Simulation summary

## SrRuGa [P4/nmm], (101) surface, 3.8 Å film
DFT (PBEsol) results
work function: 3.0 eV

## Sc3InAl2N6 [P2/m], neutral N vacancy (next to 4 Al and 2 Sc), 24-atom cell, from the pure elements
hybrid DFT (HSE06) results
remark: doubtful: it includes the strain energy of another functional's geometry
defect formation energy: 3.9 eV

## (010) Ni2Co surface [C2/c], 11.0-Å-thick slab
DFT (r2SCAN) results
density of states within about 0.2 eV of the Fermi level: 1.054 states/eV per atom
spin polarisation near the Fermi level: -69.93 %
largest spin moment on one atom: 2.130 μB

## MoCu2Cl6 [R3]
r2SCAN+D3(BJ) results
energy of formation: -0.9 eV/atom